Relaxed structures from a DFT study of Ca on Zr's site next to Cl on O's site in ZrO2 (P21/c)

They can include metastable forms and reference structures, such as a clean host or a free molecule. Learned potentials proposed many of the starting structures, and made any amorphous part.

A periodic cell (CaClO95Zr47, charge -1), relaxed in HSE06:
144
Lattice="-4.2653 -10.3944 -5.2491 4.2653 -10.3944 5.2491 -11.1837 5.1972 5.2491" pbc="T T T"
Zr -3.38 -10.204 -3.733
O -4.936 -9.063 -2.767
O -4.519 -6.572 -2.532
O -4.396 -11.682 -2.43
O -2.538 -14.676 -1.824
O -7.8 -9.499 -1.797
O -2.598 -9.504 -1.824
O -2.793 -4.508 -1.768
Zr -6.05 -10.621 -1.574
Zr -6.127 -5.498 -1.553
Zr -3.814 -13.217 -1.103
Zr -8.999 -8.026 -1.095
Zr -3.812 -8.032 -1.108
O -2.076 -17.32 -0.832
O -7.236 -12.115 -0.821
O -2.073 -12.111 -0.794
O -7.276 -6.952 -0.792
O -2.072 -6.966 -0.803
O -12.369 -6.928 -0.819
O -0.208 -19.425 -0.141
O -5.404 -14.332 -0.088
O -0.221 -14.32 -0.104
O -0.217 -9.159 -0.105
O -10.548 -9.13 -0.106
O -5.385 -9.14 -0.13
O -0.132 -4.052 -0.139
O -5.609 -4.016 -0.127
O -10.549 -3.935 -0.11
O -4.926 -11.67 0.138
O -10.069 -6.452 0.128
O -4.928 -6.49 0.1
O -3.283 -3.522 0.705
O -3.07 -13.883 0.802
O -8.226 -8.669 0.829
O -3.06 -8.696 0.803
O -13.344 -3.464 0.808
O -8.263 -3.448 0.837
Zr -1.343 -17.97 1.082
Zr -6.486 -12.764 1.095
Zr -1.352 -12.776 1.079
Zr -11.647 -7.575 1.103
Zr -6.497 -7.592 1.099
Zr -1.331 -7.607 1.112
Zr -11.626 -2.381 1.119
Zr -6.536 -2.378 1.126
Ca -1.345 -2.488 1.179
Zr -4.286 -15.368 1.521
Zr 0.9 -15.385 1.538
Zr -9.397 -10.175 1.538
Zr -4.257 -10.186 1.513
Zr 0.946 -10.189 1.509
Zr -9.409 -4.986 1.541
Zr -4.264 -5.009 1.524
Zr 0.908 -4.985 1.533
Zr -4.233 0.201 1.542
O -2.58 -16.494 1.803
O -7.68 -11.269 1.83
O -2.546 -11.283 1.817
O -12.813 -6.059 1.817
O -7.679 -6.06 1.807
O -2.52 -6.09 1.816
O -7.704 -0.869 1.824
O -2.558 -0.768 1.818
O -0.782 -14.313 2.493
O -5.852 -14.244 2.514
O -5.827 -9.073 2.501
O -0.642 -9.1 2.515
O -10.953 -9.044 2.515
O -10.968 -3.853 2.521
O -5.835 -3.867 2.511
O -5.852 1.338 2.512
O -0.589 -3.985 2.63
O -5.372 -16.933 2.741
O -0.243 -11.789 2.733
O -10.487 -11.708 2.738
O -5.381 -6.561 2.734
O -0.195 -6.589 2.743
O -5.382 -1.336 2.735
O -5.359 -11.73 2.755
O -10.505 -6.53 2.755
O -10.524 -1.326 2.763
O -8.654 -14.709 3.419
O -3.56 -14.742 3.43
O -3.503 -9.525 3.423
O -3.493 -4.324 3.414
O -8.653 0.901 3.427
O 1.688 -9.592 3.464
O -8.657 -9.537 3.463
O -8.664 -4.337 3.464
Zr -6.941 -15.81 3.726
Zr -12.066 -10.596 3.722
Zr -6.91 -10.591 3.727
Zr -1.789 -10.622 3.711
Zr -12.086 -5.413 3.725
Zr -6.935 -5.416 3.721
Zr -1.755 -5.42 3.716
Zr -12.111 -0.236 3.747
Zr -6.943 -0.193 3.712
Cl 2.411 -12.499 3.858
Zr -4.686 -8.013 4.145
Zr -4.683 -2.816 4.127
Zr 0.144 -13.379 4.154
Zr -4.712 -13.214 4.157
Zr -9.774 -13.148 4.163
Zr -9.836 -8.009 4.162
Zr 0.472 -8.043 4.151
Zr -9.856 -2.807 4.166
Zr -9.874 2.407 4.167
O -2.986 -12.13 4.443
O -8.09 -6.969 4.402
O -2.972 -6.936 4.436
O -8.123 -1.714 4.428
O -8.084 -12.104 4.454
O -1.115 -9.152 5.121
O -6.266 -9.114 5.133
O -6.258 -3.924 5.116
O -10.872 4.068 5.243
O -0.678 -11.708 5.346
O -5.774 -6.45 5.328
O -10.937 -11.633 5.363
O -5.799 -11.642 5.381
O -10.927 -6.464 5.376
O -0.65 -6.469 5.354
O -10.96 -1.315 5.385
O -5.796 -1.245 5.353
O -3.937 -3.461 6.029
O -3.945 -8.674 6.05
O -9.112 -8.622 6.117
O 1.191 -8.646 6.051
O -9.124 -3.395 6.088
O -9.101 1.756 6.066
Zr -2.218 -7.591 6.333
Zr -7.368 -7.541 6.342
Zr -7.368 -2.339 6.312
Zr -5.088 -4.983 6.723
Zr -5.155 -10.149 6.791
O -8.398 -5.845 6.856
O -8.553 -11.253 7.049
O -3.386 -6.056 7.039
O -8.528 -0.846 7.053
O -6.713 -9.039 7.748
O -6.638 -3.792 7.725
O -6.169 -6.497 7.919
Zr -7.607 -5.189 8.876

A periodic cell (CaClO95Zr47, charge -2, net moment 1 μB), relaxed in HSE06:
144
Lattice="-4.2653 -10.3944 -5.2491 4.2653 -10.3944 5.2491 -11.1837 5.1972 5.2491" pbc="T T T"
Zr -3.386 -10.206 -3.733
O -4.94 -9.064 -2.764
O -4.489 -6.576 -2.539
O -4.4 -11.684 -2.435
O -2.541 -14.678 -1.826
O -7.797 -9.503 -1.792
O -2.603 -9.513 -1.828
O -2.745 -4.545 -1.803
Zr -6.053 -10.624 -1.574
Zr -6.056 -5.443 -1.537
Zr -3.815 -13.218 -1.103
Zr -8.969 -8.012 -1.095
Zr -3.811 -8.031 -1.108
O -2.076 -17.319 -0.831
O -7.236 -12.121 -0.82
O -2.074 -12.11 -0.8
O -2.056 -6.99 -0.809
O -12.372 -6.929 -0.819
O -7.25 -6.944 -0.787
O -0.214 -19.436 -0.134
O -5.405 -14.332 -0.087
O -0.211 -14.321 -0.126
O -0.219 -9.168 -0.103
O -10.537 -9.125 -0.112
O -5.385 -9.145 -0.13
O -0.133 -4.056 -0.141
O -10.559 -3.939 -0.116
O -5.736 -4.002 -0.022
O -4.928 -11.673 0.135
O -4.9 -6.51 0.117
O -10.066 -6.448 0.125
O -3.285 -3.555 0.719
O -3.072 -13.881 0.792
O -8.226 -8.662 0.833
O -3.055 -8.706 0.8
O -13.348 -3.467 0.807
O -8.306 -3.413 0.863
Zr -1.349 -17.961 1.093
Zr -6.483 -12.77 1.096
Zr -1.345 -12.772 1.084
Zr -11.644 -7.575 1.095
Zr -6.497 -7.579 1.092
Zr -1.334 -7.606 1.112
Zr -11.618 -2.389 1.11
Zr -6.519 -2.38 1.125
Ca -1.359 -2.492 1.168
Zr -4.266 -15.366 1.534
Zr 0.91 -15.388 1.532
Zr -9.397 -10.175 1.53
Zr -4.26 -10.186 1.514
Zr 0.932 -10.202 1.516
Zr -9.406 -4.978 1.541
Zr -4.287 -5.018 1.538
Zr 0.903 -4.985 1.532
Zr -4.243 0.199 1.534
O -2.572 -16.495 1.81
O -7.679 -11.266 1.82
O -2.567 -11.293 1.82
O -12.816 -6.061 1.809
O -7.682 -6.051 1.816
O -2.527 -6.103 1.826
O -7.708 -0.857 1.837
O -2.563 -0.771 1.817
O -0.8 -14.316 2.437
O -5.854 -14.249 2.514
O -5.831 -9.073 2.5
O -0.644 -9.093 2.515
O -10.953 -9.047 2.504
O -10.974 -3.858 2.523
O -5.847 1.341 2.509
O -0.593 -3.983 2.627
O -5.839 -3.865 2.559
O -5.368 -16.931 2.742
O -0.265 -11.776 2.714
O -10.489 -11.711 2.736
O -5.39 -6.563 2.745
O -0.193 -6.583 2.746
O -10.509 -6.534 2.748
O -5.377 -1.337 2.746
O -5.365 -11.734 2.753
O -10.514 -1.336 2.758
O -8.66 -14.718 3.423
O -3.549 -14.717 3.426
O -3.504 -9.519 3.421
O -3.494 -4.327 3.427
O -8.653 0.903 3.436
O 1.681 -9.594 3.469
O -8.661 -9.544 3.459
O -8.674 -4.344 3.479
Zr -6.938 -15.812 3.725
Zr -12.065 -10.597 3.721
Zr -6.912 -10.594 3.724
Zr -1.784 -10.633 3.713
Zr -12.087 -5.417 3.72
Zr -6.939 -5.414 3.734
Zr -1.757 -5.42 3.719
Zr -12.116 -0.239 3.729
Zr -6.942 -0.192 3.711
Cl 2.375 -12.512 3.843
Zr -4.686 -8.018 4.147
Zr -4.689 -2.82 4.139
Zr 0.12 -13.446 4.183
Zr -9.782 -13.155 4.166
Zr -4.706 -13.217 4.16
Zr -9.837 -8.011 4.153
Zr 0.469 -8.041 4.152
Zr -9.86 -2.808 4.172
Zr -9.88 2.402 4.168
O -8.083 -12.118 4.436
O -2.997 -12.119 4.448
O -8.089 -6.975 4.401
O -2.975 -6.932 4.442
O -8.123 -1.719 4.434
O -6.267 -9.113 5.129
O -1.121 -9.136 5.116
O -6.266 -3.926 5.141
O -10.885 4.058 5.245
O -5.777 -6.449 5.336
O -0.698 -11.673 5.36
O -10.937 -11.64 5.356
O -5.808 -11.634 5.375
O -10.92 -6.468 5.365
O -0.648 -6.466 5.356
O -10.955 -1.319 5.391
O -5.8 -1.247 5.357
O -3.941 -3.461 6.041
O -3.945 -8.672 6.052
O -9.109 -8.621 6.104
O 1.187 -8.646 6.052
O -9.131 -3.395 6.098
O -9.101 1.755 6.067
Zr -2.214 -7.59 6.333
Zr -7.373 -7.545 6.345
Zr -7.376 -2.345 6.318
Zr -5.094 -4.985 6.735
Zr -5.15 -10.155 6.792
O -8.401 -5.845 6.855
O -8.533 -11.26 7.017
O -3.389 -6.059 7.042
O -8.53 -0.844 7.052
O -6.703 -9.04 7.744
O -6.649 -3.797 7.739
O -6.176 -6.499 7.926
Zr -7.622 -5.205 8.886

A periodic cell (CaClO95Zr47, charge -1), relaxed in DD-r2SCAN (20.6% exact exchange):
144
Lattice="-4.2734 -10.3983 -5.2344 4.2734 -10.3983 5.2344 -11.1317 5.1992 5.2344" pbc="T T T"
Zr -3.381 -10.213 -3.72
O -4.933 -9.062 -2.75
O -4.504 -6.574 -2.531
O -4.382 -11.688 -2.431
O -2.553 -14.71 -1.794
O -7.799 -9.534 -1.768
O -2.61 -9.531 -1.795
O -2.8 -4.527 -1.744
Zr -6.033 -10.621 -1.568
Zr -6.109 -5.494 -1.546
Zr -3.805 -13.217 -1.101
Zr -8.973 -8.025 -1.092
Zr -3.802 -8.028 -1.104
O -2.05 -17.353 -0.851
O -7.196 -12.146 -0.84
O -2.049 -12.141 -0.812
O -12.319 -6.953 -0.834
O -7.235 -6.981 -0.811
O -2.048 -6.991 -0.821
O -0.208 -19.438 -0.13
O -5.392 -14.341 -0.081
O -0.222 -14.329 -0.096
O -0.219 -9.165 -0.096
O -10.52 -9.136 -0.099
O -5.373 -9.145 -0.122
O -0.134 -4.056 -0.132
O -5.591 -4.019 -0.118
O -10.521 -3.94 -0.102
O -4.901 -11.672 0.131
O -10.03 -6.454 0.121
O -4.903 -6.489 0.096
O -3.28 -3.495 0.723
O -3.072 -13.862 0.822
O -3.062 -8.672 0.824
O -8.214 -8.646 0.849
O -13.315 -3.442 0.828
O -8.249 -3.427 0.857
Zr -1.33 -17.982 1.081
Zr -6.458 -12.774 1.093
Zr -1.34 -12.786 1.077
Zr -11.605 -7.583 1.102
Zr -6.469 -7.599 1.098
Zr -1.317 -7.614 1.11
Zr -11.583 -2.387 1.118
Zr -6.509 -2.385 1.127
Ca -1.331 -2.486 1.174
Zr -4.265 -15.379 1.518
Zr 0.905 -15.395 1.535
Zr -9.361 -10.184 1.532
Zr -4.237 -10.195 1.51
Zr 0.952 -10.201 1.507
Zr -9.373 -4.994 1.537
Zr -4.241 -5.013 1.52
Zr 0.912 -4.991 1.529
Zr -4.212 0.195 1.535
O -2.543 -16.474 1.779
O -2.509 -11.261 1.791
O -7.629 -11.248 1.804
O -2.484 -6.067 1.79
O -12.748 -6.036 1.792
O -7.629 -6.039 1.784
O -7.652 -0.846 1.8
O -2.517 -0.742 1.789
O -0.771 -14.313 2.495
O -5.827 -14.247 2.514
O -5.803 -9.073 2.501
O -0.632 -9.099 2.516
O -10.915 -9.046 2.516
O -10.929 -3.853 2.522
O -5.812 -3.866 2.512
O -5.826 1.341 2.511
O -0.58 -3.98 2.625
O -5.335 -16.943 2.728
O -0.22 -11.792 2.721
O -10.435 -11.716 2.725
O -5.322 -11.737 2.741
O -5.344 -6.564 2.723
O -0.172 -6.59 2.731
O -10.454 -6.536 2.741
O -5.344 -1.339 2.723
O -10.472 -1.33 2.75
O -3.55 -14.772 3.443
O -8.629 -14.739 3.431
O -3.495 -9.554 3.436
O -3.485 -4.351 3.428
O -8.625 0.877 3.44
O -8.632 -9.566 3.474
O 1.686 -9.621 3.476
O -8.639 -4.364 3.476
Zr -6.901 -15.812 3.718
Zr -12.01 -10.597 3.712
Zr -6.872 -10.591 3.719
Zr -1.765 -10.62 3.702
Zr -12.031 -5.411 3.717
Zr -6.897 -5.414 3.715
Zr -1.733 -5.417 3.707
Zr -12.057 -0.231 3.738
Zr -6.903 -0.19 3.704
Cl 2.437 -12.522 3.822
Zr 0.164 -13.375 4.147
Zr -4.679 -13.214 4.146
Zr -4.654 -8.011 4.134
Zr 0.49 -8.04 4.14
Zr -4.652 -2.812 4.117
Zr -9.728 -13.15 4.151
Zr -9.789 -8.009 4.15
Zr -9.808 -2.805 4.156
Zr -9.826 2.411 4.157
O -2.938 -12.162 4.41
O -8.019 -12.137 4.42
O -8.03 -6.996 4.373
O -2.923 -6.965 4.402
O -8.06 -1.743 4.396
O -1.094 -9.157 5.114
O -6.231 -9.119 5.127
O -6.223 -3.928 5.111
O -10.817 4.068 5.229
O -0.648 -11.706 5.328
O -10.874 -11.638 5.343
O -5.727 -6.451 5.31
O -0.616 -6.469 5.333
O -5.748 -1.245 5.333
O -5.75 -11.644 5.361
O -10.865 -6.465 5.355
O -10.898 -1.313 5.364
O -3.917 -3.436 6.036
O -3.922 -8.652 6.055
O -9.073 -8.607 6.117
O 1.195 -8.623 6.056
O -9.087 -3.376 6.095
O -9.066 1.782 6.073
Zr -7.32 -7.551 6.329
Zr -2.181 -7.599 6.317
Zr -7.319 -2.348 6.297
Zr -5.044 -4.989 6.706
Zr -5.111 -10.159 6.773
O -8.33 -5.83 6.818
O -8.481 -11.233 7.01
O -3.327 -6.035 6.999
O -8.453 -0.82 7.011
O -6.662 -9.045 7.733
O -6.591 -3.791 7.713
O -6.114 -6.502 7.896
Zr -7.552 -5.191 8.86

A periodic cell (CaClO95Zr47, charge -2, net moment 1 μB), relaxed in DD-r2SCAN (20.6% exact exchange):
144
Lattice="-4.2734 -10.3983 -5.2344 4.2734 -10.3983 5.2344 -11.1317 5.1992 5.2344" pbc="T T T"
Zr -3.389 -10.215 -3.722
O -4.939 -9.064 -2.748
O -4.477 -6.579 -2.537
O -4.389 -11.692 -2.437
O -2.557 -14.713 -1.798
O -7.797 -9.536 -1.764
O -2.616 -9.541 -1.801
O -2.747 -4.565 -1.787
Zr -6.038 -10.624 -1.569
Zr -6.039 -5.439 -1.531
Zr -3.807 -13.219 -1.103
Zr -8.945 -8.011 -1.094
Zr -3.801 -8.029 -1.105
O -2.052 -17.354 -0.851
O -7.198 -12.153 -0.84
O -2.052 -12.141 -0.822
O -12.323 -6.956 -0.837
O -7.211 -6.97 -0.807
O -2.033 -7.016 -0.829
O -0.215 -19.45 -0.125
O -5.394 -14.341 -0.082
O -0.213 -14.33 -0.122
O -5.374 -9.151 -0.123
O -0.222 -9.175 -0.095
O -10.51 -9.132 -0.107
O -0.136 -4.06 -0.136
O -10.531 -3.946 -0.109
O -5.723 -4.011 -0.011
O -4.904 -11.675 0.127
O -10.028 -6.45 0.117
O -4.877 -6.508 0.111
O -3.282 -3.534 0.736
O -3.075 -13.862 0.809
O -3.058 -8.683 0.819
O -13.319 -3.446 0.825
O -8.214 -8.639 0.852
O -8.293 -3.394 0.882
Zr -1.337 -17.975 1.091
Zr -6.456 -12.78 1.094
Zr -1.334 -12.783 1.079
Zr -11.603 -7.584 1.092
Zr -6.47 -7.588 1.091
Zr -1.322 -7.613 1.109
Zr -11.577 -2.396 1.107
Zr -6.495 -2.387 1.127
Ca -1.347 -2.492 1.161
Zr -4.246 -15.378 1.528
Zr 0.917 -15.398 1.526
Zr -9.362 -10.185 1.523
Zr -4.241 -10.196 1.51
Zr 0.937 -10.215 1.513
Zr -9.371 -4.987 1.536
Zr -4.266 -5.023 1.535
Zr 0.906 -4.993 1.526
Zr -4.223 0.192 1.527
O -2.537 -16.478 1.785
O -2.533 -11.273 1.793
O -7.628 -11.244 1.792
O -2.495 -6.082 1.8
O -12.752 -6.039 1.783
O -7.633 -6.032 1.793
O -7.658 -0.834 1.813
O -2.525 -0.747 1.789
O -0.789 -14.317 2.432
O -5.831 -14.253 2.513
O -10.916 -9.05 2.502
O -5.808 -9.074 2.499
O -0.636 -9.093 2.515
O -10.936 -3.859 2.522
O -5.822 1.343 2.508
O -0.586 -3.98 2.62
O -5.818 -3.864 2.56
O -5.333 -16.941 2.728
O -0.244 -11.78 2.699
O -10.438 -11.72 2.722
O -5.33 -11.741 2.738
O -5.355 -6.568 2.733
O -0.172 -6.586 2.732
O -10.459 -6.541 2.732
O -10.463 -1.341 2.744
O -5.341 -1.34 2.735
O -8.636 -14.749 3.435
O -3.538 -14.748 3.436
O -3.496 -9.549 3.432
O -3.488 -4.355 3.441
O -8.627 0.877 3.449
O -8.637 -9.575 3.469
O 1.678 -9.624 3.479
O -8.651 -4.373 3.491
Zr -6.901 -15.815 3.714
Zr -12.011 -10.598 3.709
Zr -6.875 -10.595 3.715
Zr -1.761 -10.633 3.704
Zr -12.034 -5.415 3.71
Zr -6.903 -5.413 3.728
Zr -1.736 -5.418 3.709
Zr -12.061 -0.235 3.718
Zr -6.904 -0.19 3.703
Cl 2.401 -12.535 3.806
Zr -4.675 -13.218 4.149
Zr -9.79 -8.012 4.139
Zr -4.656 -8.018 4.135
Zr 0.486 -8.039 4.139
Zr -4.659 -2.816 4.129
Zr 0.14 -13.445 4.173
Zr -9.737 -13.157 4.153
Zr -9.813 -2.807 4.161
Zr -9.833 2.405 4.156
O -8.019 -12.153 4.399
O -2.953 -12.15 4.416
O -8.029 -7.003 4.371
O -2.929 -6.961 4.408
O -8.061 -1.749 4.4
O -6.233 -9.119 5.122
O -1.101 -9.142 5.107
O -6.232 -3.932 5.134
O -10.831 4.057 5.23
O -0.674 -11.673 5.344
O -10.876 -11.645 5.335
O -10.86 -6.47 5.342
O -5.731 -6.452 5.318
O -0.615 -6.467 5.334
O -5.753 -1.247 5.337
O -5.76 -11.637 5.353
O -10.894 -1.318 5.369
O -3.922 -3.436 6.048
O -3.924 -8.652 6.056
O -9.071 -8.607 6.101
O 1.191 -8.625 6.056
O -9.095 -3.377 6.104
O -9.067 1.78 6.073
Zr -7.325 -7.555 6.331
Zr -2.179 -7.599 6.316
Zr -7.328 -2.354 6.303
Zr -5.052 -4.992 6.716
Zr -5.107 -10.166 6.772
O -8.335 -5.83 6.814
O -8.46 -11.241 6.974
O -3.332 -6.038 7.001
O -8.457 -0.819 7.009
O -6.653 -9.047 7.727
O -6.603 -3.797 7.726
O -6.122 -6.505 7.902
Zr -7.569 -5.207 8.868

A periodic cell (CaClO95Zr47, charge -1), relaxed in r2SCAN:
144
Lattice="-4.2817 -10.4501 -5.2588 4.2817 -10.4501 5.2588 -11.1779 5.2251 5.2588" pbc="T T T"
Zr -3.39 -10.259 -3.739
O -4.951 -9.108 -2.763
O -4.513 -6.608 -2.54
O -4.392 -11.749 -2.443
O -2.561 -14.786 -1.798
O -7.823 -9.584 -1.773
O -2.617 -9.582 -1.798
O -2.807 -4.549 -1.749
Zr -6.051 -10.679 -1.573
Zr -6.126 -5.526 -1.551
Zr -3.819 -13.286 -1.108
Zr -9.006 -8.07 -1.1
Zr -3.816 -8.073 -1.111
O -2.057 -17.441 -0.858
O -7.221 -12.21 -0.847
O -2.055 -12.204 -0.821
O -12.362 -6.99 -0.842
O -7.26 -7.018 -0.819
O -2.055 -7.028 -0.828
O -0.212 -19.535 -0.13
O -5.415 -14.412 -0.084
O -0.227 -14.401 -0.098
O -10.561 -9.182 -0.1
O -5.396 -9.192 -0.124
O -0.223 -9.211 -0.098
O -0.138 -4.075 -0.133
O -10.561 -3.96 -0.104
O -5.613 -4.041 -0.118
O -4.915 -11.729 0.132
O -10.062 -6.485 0.123
O -4.917 -6.521 0.097
O -3.287 -3.511 0.73
O -3.084 -13.929 0.83
O -3.074 -8.713 0.832
O -13.363 -3.457 0.837
O -8.243 -8.688 0.856
O -8.278 -3.442 0.864
Zr -1.335 -18.067 1.089
Zr -6.481 -12.833 1.101
Zr -1.344 -12.845 1.084
Zr -11.646 -7.616 1.109
Zr -6.491 -7.633 1.106
Zr -1.322 -7.647 1.118
Zr -11.624 -2.395 1.125
Zr -6.531 -2.392 1.134
Ca -1.333 -2.494 1.176
Zr -4.284 -15.451 1.523
Zr 0.906 -15.467 1.541
Zr -9.398 -10.23 1.537
Zr -4.256 -10.241 1.514
Zr 0.952 -10.248 1.511
Zr -9.41 -5.015 1.542
Zr -4.26 -5.033 1.525
Zr 0.911 -5.012 1.535
Zr -4.229 0.198 1.541
O -2.554 -16.553 1.784
O -7.659 -11.302 1.808
O -2.521 -11.315 1.795
O -12.796 -6.063 1.797
O -7.659 -6.068 1.788
O -2.496 -6.096 1.795
O -7.682 -0.848 1.805
O -2.528 -0.747 1.795
O -0.781 -14.385 2.505
O -5.855 -14.318 2.525
O -10.961 -9.091 2.526
O -5.831 -9.118 2.512
O -0.641 -9.143 2.527
O -10.975 -3.871 2.533
O -5.839 -3.885 2.523
O -5.853 1.347 2.522
O -0.591 -3.998 2.633
O -5.353 -17.028 2.741
O -0.222 -11.851 2.734
O -10.472 -11.775 2.74
O -5.364 -6.598 2.737
O -0.173 -6.623 2.745
O -5.362 -1.347 2.737
O -5.341 -11.796 2.755
O -10.491 -6.569 2.754
O -10.509 -1.337 2.764
O -3.502 -4.375 3.448
O -8.664 -14.815 3.451
O -3.566 -14.847 3.462
O 1.689 -9.669 3.494
O -8.666 -9.616 3.494
O -3.512 -9.605 3.456
O -8.674 -4.387 3.495
O -8.659 0.88 3.461
Zr -6.928 -15.896 3.737
Zr -12.056 -10.654 3.733
Zr -1.775 -10.677 3.721
Zr -6.899 -10.647 3.738
Zr -12.077 -5.443 3.736
Zr -6.924 -5.445 3.734
Zr -1.742 -5.447 3.726
Zr -6.93 -0.195 3.723
Cl 2.437 -12.58 3.842
Zr -12.103 -0.237 3.757
Zr -4.676 -2.831 4.135
Zr 0.158 -13.444 4.165
Zr -4.703 -13.284 4.163
Zr -9.768 -13.22 4.169
Zr -9.831 -8.053 4.167
Zr -4.677 -8.055 4.151
Zr 0.486 -8.084 4.157
Zr -9.85 -2.823 4.173
Zr -9.868 2.419 4.173
O -8.053 -12.199 4.436
O -2.954 -12.224 4.427
O -8.065 -7.032 4.39
O -2.939 -7.002 4.419
O -8.095 -1.753 4.413
O -6.263 -9.165 5.149
O -1.107 -9.204 5.136
O -6.255 -3.949 5.134
O -5.751 -6.483 5.336
O -10.859 4.088 5.256
O -0.652 -11.764 5.354
O -10.916 -11.695 5.37
O -5.773 -11.701 5.387
O -10.907 -6.497 5.381
O -0.621 -6.501 5.359
O -10.941 -1.318 5.39
O -5.772 -1.25 5.359
O -3.944 -8.693 6.087
O 1.193 -8.664 6.088
O -9.112 -8.649 6.147
O -3.938 -3.451 6.068
O -9.126 -3.391 6.126
O -9.107 1.793 6.106
Zr -2.194 -7.633 6.348
Zr -7.352 -2.354 6.328
Zr -7.353 -7.584 6.36
Zr -5.073 -5.011 6.735
Zr -5.139 -10.205 6.802
O -8.371 -5.859 6.845
O -8.52 -11.287 7.04
O -3.348 -6.064 7.028
O -8.493 -0.822 7.041
O -6.628 -3.809 7.747
O -6.698 -9.089 7.768
O -6.143 -6.536 7.934
Zr -7.587 -5.218 8.903

A periodic cell (CaClO95Zr47, charge -2, net moment 1 μB), relaxed in r2SCAN:
144
Lattice="-4.2817 -10.4501 -5.2588 4.2817 -10.4501 5.2588 -11.1779 5.2251 5.2588" pbc="T T T"
Zr -3.397 -10.262 -3.74
O -4.956 -9.11 -2.762
O -4.489 -6.613 -2.548
O -4.397 -11.752 -2.448
O -2.564 -14.789 -1.801
O -7.822 -9.587 -1.769
O -2.623 -9.593 -1.802
O -2.768 -4.582 -1.781
Zr -6.055 -10.683 -1.574
Zr -6.069 -5.482 -1.539
Zr -3.821 -13.288 -1.109
Zr -8.982 -8.06 -1.1
Zr -3.816 -8.074 -1.112
O -2.058 -17.442 -0.859
O -7.223 -12.215 -0.847
O -2.057 -12.206 -0.828
O -2.043 -7.051 -0.834
O -12.366 -6.993 -0.844
O -7.241 -7.013 -0.815
O -0.218 -19.545 -0.126
O -5.417 -14.413 -0.084
O -0.218 -14.402 -0.118
O -10.554 -9.179 -0.107
O -5.397 -9.199 -0.125
O -0.226 -9.22 -0.097
O -0.142 -4.077 -0.136
O -10.574 -3.966 -0.109
O -5.73 -4.036 -0.025
O -4.918 -11.734 0.128
O -10.061 -6.483 0.119
O -4.895 -6.543 0.112
O -3.294 -3.541 0.738
O -3.087 -13.929 0.819
O -3.071 -8.723 0.829
O -13.367 -3.46 0.835
O -8.245 -8.683 0.859
O -8.317 -3.414 0.883
Zr -1.341 -18.061 1.097
Zr -6.479 -12.839 1.101
Zr -1.338 -12.844 1.089
Zr -11.644 -7.618 1.101
Zr -6.493 -7.623 1.099
Zr -1.328 -7.647 1.117
Zr -11.617 -2.402 1.117
Zr -6.513 -2.395 1.127
Ca -1.347 -2.499 1.166
Zr 0.913 -15.47 1.535
Zr -4.267 -15.45 1.532
Zr 0.938 -10.26 1.516
Zr -9.4 -10.232 1.529
Zr -4.26 -10.243 1.515
Zr -9.408 -5.007 1.54
Zr -4.285 -5.043 1.535
Zr 0.905 -5.014 1.532
Zr -4.239 0.196 1.533
O -2.55 -16.558 1.786
O -7.659 -11.3 1.798
O -2.542 -11.325 1.797
O -12.799 -6.067 1.789
O -7.665 -6.062 1.798
O -2.506 -6.107 1.803
O -7.688 -0.84 1.816
O -2.535 -0.751 1.795
O -0.8 -14.389 2.457
O -5.86 -14.323 2.524
O -10.962 -9.095 2.515
O -5.836 -9.119 2.51
O -0.644 -9.138 2.525
O -10.982 -3.877 2.534
O -5.85 1.348 2.518
O -0.596 -3.998 2.63
O -5.844 -3.885 2.564
O -5.352 -17.027 2.741
O -10.475 -11.779 2.736
O -0.241 -11.841 2.717
O -10.496 -6.574 2.747
O -5.373 -6.601 2.746
O -0.173 -6.619 2.746
O -5.358 -1.349 2.745
O -5.348 -11.801 2.752
O -10.502 -1.347 2.759
O -8.671 -14.824 3.455
O -3.555 -14.823 3.453
O 1.682 -9.671 3.496
O -8.671 -9.624 3.489
O -3.515 -9.601 3.454
O -8.684 -4.394 3.508
O -3.503 -4.377 3.457
O -8.662 0.879 3.469
Zr -6.928 -15.899 3.734
Zr -12.057 -10.655 3.731
Zr -6.901 -10.65 3.735
Zr -1.771 -10.687 3.721
Zr -12.079 -5.447 3.731
Zr -6.931 -5.444 3.745
Zr -1.745 -5.448 3.727
Zr -12.11 -0.239 3.739
Zr -6.931 -0.197 3.72
Cl 2.403 -12.591 3.829
Zr -4.682 -2.835 4.144
Zr 0.135 -13.501 4.189
Zr -4.699 -13.289 4.166
Zr -9.777 -13.226 4.171
Zr -9.831 -8.056 4.158
Zr -4.68 -8.061 4.152
Zr 0.482 -8.083 4.157
Zr -9.855 -2.825 4.177
Zr -9.874 2.413 4.173
O -8.054 -12.212 4.42
O -2.963 -12.216 4.43
O -8.064 -7.038 4.388
O -2.945 -6.998 4.423
O -8.097 -1.759 4.418
O -6.265 -9.165 5.145
O -1.114 -9.189 5.13
O -6.263 -3.952 5.154
O -5.754 -6.483 5.343
O -10.872 4.078 5.257
O -10.917 -11.702 5.362
O -5.783 -11.694 5.38
O -0.664 -11.731 5.36
O -10.901 -6.502 5.37
O -0.621 -6.498 5.359
O -10.939 -1.322 5.394
O -5.777 -1.254 5.361
O -3.946 -8.692 6.089
O 1.188 -8.667 6.087
O -9.111 -8.648 6.135
O -3.943 -3.453 6.078
O -9.134 -3.392 6.134
O -9.108 1.791 6.106
Zr -2.192 -7.633 6.347
Zr -7.361 -2.36 6.333
Zr -7.358 -7.589 6.362
Zr -5.08 -5.014 6.745
Zr -5.135 -10.212 6.802
O -8.376 -5.861 6.844
O -8.504 -11.293 7.011
O -3.353 -6.067 7.029
O -8.497 -0.821 7.039
O -6.69 -9.09 7.763
O -6.639 -3.815 7.759
O -6.15 -6.539 7.94
Zr -7.603 -5.233 8.911
